Calculated properties

Within MACE-MPA-0+D3(BJ) (machine-learned potential), Ag2HgSnSe3Te (No. 8) (remark: without LO-TO splitting) is found to have a highest-frequency Γ mode without LO–TO splitting of 203 cm^-1.
YZr2Rh4Zn (No. 166) was studied in PET-MAD-S 1.6 (machine-learned potential) (remark: without LO-TO splitting), where its highest-frequency Γ mode without LO–TO splitting equals 215 cm^-1.
Within PET-OMat-S (machine-learned potential), Cu2CoAl3 (No. 123) (remark: without LO-TO splitting) is found to have a highest-frequency Γ mode without LO–TO splitting of 367 cm^-1.
Within GGA-PBEsol, MoCo5 (No. 65) (remark: without LO-TO splitting) is found to have a highest-frequency Γ mode without LO–TO splitting of 273 cm^-1.